Simulation summary

a-SiO2 (4.1 OH/nm²), reaction [C5H9O2]* + Ru(tmm)(CO)3 → [C5H9O2]Ru(tmm)(CO)2* + CO (Ru(tmm)(CO)3 = tricarbonyl(trimethylenemethane)ruthenium) at a full inhibitor layer of pivalic acid (bound by tBuCOOH + OH* → C5H9O2* + H2O; 2.8 per nm²), less one molecule per cell,, 1.45 nm² cell, gas at 10 Pa | transition-state theory on r2SCAN+rVV10 (remark: not checked against measurements; one patch of a glass that a learned potential made; the slab has a lower form; with estimated vibrations) | Arrhenius-form activation energy for release of the gaseous product from the surface at 250 °C 0.22 eV | log10 of the attempt frequency for desorption of the volatile product in s⁻¹ at 250 °C 15.1 | log10 of the desorption rate constant of the gaseous product in s⁻¹ at 250 °C 13.0